Simulation summary

DFT-HSE06 gives interstitial H near the interface of SiO2 on 4H-SiC(1-100) (0.9 Å into the amorphous SiO2 from interface 1, bonded to 1 O at charge +1, bonded to 1 O at charge -1) (remark: one site in one model; the H stays a proton, with its electrons on the stack's own atoms; this method missed its lab check) an isotropic C-13 hyperfine parameter of the atom with the largest spin population, charge 0 of 114.4 MHz.